Simulation summary

Ti4GaAs (space group P4/mcc) | r²SCAN | volume: 16.2 Å³/atom